First-principles data

Calculations on the (1 1 0) surface of hafnium (Hf) (space group Fm3̄m, #225) (slab thickness = 4.7 Å) with DFT-PBEsol yield an electron work function of 3.52 eV. In experiments on Hf (P63/mmc), the work function is 3.53 eV (Richardson plot, bulk metal, thermionic emission).

Calculations on a neutral bismuth vacancy (next to 1 Se and 5 Te) in a sheet of Bi₂Sb₂SeTe₅ (periodic cell with 20 atoms) with DFT-PBE (remark: doubtful) yield an electron work function of 5.20 eV.